First-principles data

At the r2SCAN level, Si incorporated on the La sublattice paired with Zr incorporated on the La sublattice in hexagonal La2O3 (charge +2, C1 but nearly Cs symmetry, atom: the defect's Si, with 4 O as neighbours) shows an on-site force constant (stiffest axis, with all other atoms held) of 45.6 eV/Å², an on-site force constant (middle axis, with all other atoms held) of 39.8 eV/Å² and an on-site force constant (softest axis, with all other atoms held) of 33.6 eV/Å².
According to r²SCAN ΔSCF on r²SCAN+rVV10 geometries, a surface O atom (bonded to H and Ga, and to Hf of the adsorbate; 0.1 Å below the adsorbate-free surface's top heavy atom; one of 2 alike) beside reacted Hf(NMe2)4 (turned into C8H26HfN4 (with H2 from the slab, on O)) on hydroxylated β-Ga2O3(010), with 5.8 terminal OH and 5.8 bridging OH per nm² (coverage 0.73 per nm²) (remark: its lab check passed, but had no case like this; other products may be lower) has a core-level O 1s binding energy (from the vacuum level of the adsorbate-free surface, calibrated to one measured line) of 537.02 eV, a core-level O 1s binding-energy shift (relative to the substrate's own line) of 1.28 eV, an initial-state part of the O 1s shift (relative to the substrate's own line) of 0.59 eV and a final-state (screening) part of the O 1s shift (relative to the substrate's own line) of 0.69 eV.
According to RPBE//rev-vdW-DF2, HfCpCl3 adsorbed on Si-terminated HfSi(210) (axes b < c < a) (remark: the same calculation in rev-vdW-DF2 missed its lab check) has an adsorption energy (negative if bound) of -0.47 eV and a formation energy (against Hf(s), CH4(g), HCl(g) and H2(g)) of 0.79 eV.
According to r2SCAN, interstitial Pt in MgZn7Se8 [F-43m] (chemically ordered alloy) has a Bader charge of the Pt atom (defect charge +1) of -0.29 e and a Bader charge of the Pt atom (defect charge 0) of -0.44 e.
According to HSE06 on r²SCAN geometries, an O atom (bonded to 2 Ga and 1 Zn at 1.83 to 2.03 Å) in amorphous Ga-Zn oxide (Ga:Zn = 5:1) (defect-free, quenched sample 3) (remark: such values missed their lab check; a learned potential made the glass) has a quadrupole coupling C_Q of ¹⁷O of 5.91 MHz.
According to LAK on r²SCAN geometries, an O atom (bonded to 4 In; 3.57 Å from the defect) at an O vacancy holding one H (charge +1; as H on metal; the missing O was bonded to 4 In; nearest metals In at 2.2 Å, In at 2.3 Å, In at 2.3 Å, In at 2.4 Å and In at 3.6 Å) in amorphous In-Ga mixed oxide with a molar In-to-Ga ratio of 3:1 (remark: such values missed their lab check; a learned potential made the glass) has a quadrupole coupling C_Q of ¹⁷O of 2.11 MHz.
According to HSE06 ΔSCF on r²SCAN geometries, an O atom (of a hydroxyl; neighbours Ga at 1.97 Å (which has 4 O), Ga at 1.97 Å (5 O); H at 0.983 Å; 0.98 Å from the defect) at interstitial H (charge +1; as a hydroxyl; nearest metals Ga at 2.4 Å, Ga at 2.4 Å, Ga at 2.7 Å, In at 3.1 Å and Ga at 3.1 Å) in amorphous indium gallium zinc oxide with an atomic ratio of In:Ga:Zn = 1:4:1 (remark: a learned potential made the glass; without the cell's charged background, about 0.2 eV higher per unit of positive charge) has a core-level O 1s binding-energy shift (relative to its element's mean in the defect-free film) of 1.53 eV.
According to r²SCAN+rVV10, the etch step (*Ge)GeCl3 + Cl(g) → *Ge• + GeCl4(g) (Cl• breaking the last Ge-Ge back bond; once the site has reacted with 2 HCl) on Ge(111), with one H on each top Ge atom (1.25 nm² cell) (remark: without the halogen atom's spin-orbit coupling) has a zero-point correction to the transition-state energy (relative to the separated reactants) of 0.01 eV and a zero-point correction to the adsorption energy before reaction of 0.01 eV.